DFT results

a lone P atom on free-standing monolayer h-BN with a four-atom defect hole consisting of one N site and its three neighbouring sites was studied in r2SCAN+rVV10 (remark: barely checked against measurements; bonds of the sheet break open), where its ΔE vs a pristine-sheet adatom (deepest site) equals -8.32 eV.

one Sr atom on free-standing monolayer 1T-SnS2 with two S vacancies, one in each face and as close as they can be was studied in rev-vdW-DF2 on r2SCAN+rVV10 geometries (remark: the same calculation in r2SCAN+rVV10 missed its lab check; a lower state that displaces an atom of the sheet isn't counted), where its ΔE at the most stable site, relative to an adatom on the defect-free sheet equals -0.72 eV.